A substitutional W impurity at the Hf site in ScHfPd<sub>4</sub>Ga<sub>2</sub> (space group No. 187) (1 out of 4) was studied in TM (remark: doubtful: it includes the strain energy of another functional's geometry), where its substitution energy E<sub>sub</sub> equals 3.16 eV.
Within DFT-r2SCAN, a substitutional Na impurity at the K site in K<sub>2</sub>LiCrF<sub>6</sub> (space group No. 225) (1 out of 8) is found to have a lattice parameter along the a axis of 7.894 angstrom, a mean dopant-site bond length (CN = 12) of 2.748 angstrom and a per-atom volume change ΔV/V<sub>0</sub> of -1.216 %.
A (1 0 0) slab of BaPt<sub>2</sub>AsSb (space group No. 11) (9.4 Å thick film) was studied in DFT-PBEsol, where its work function equals 3.82 eV.
Within DFT-PBEsol, a (0001) film of Mn3Fe (about 12 Å thick ({0001} on the underlying hexagonal axes), with Co for the outermost Fe) is found to have a work function of 5.02 eV.